Computed values

At the r²SCAN shifted to the HSE06 gap + spin-orbit coupling level, ordered Na0.5Li0.5YTe2 (P2/m, no. 10) shows a zero-frequency electronic refractive index of 2.67, a high-frequency relative permittivity of 7.12, a refractive index n (λ = 589 nm) of 3.05, an optical anisotropy Δn in the long-wavelength limit of 0.150, a double refraction for 589 nm light of 0.307 and a threshold energy for direct absorption of 1 per micrometer of 2.49 eV.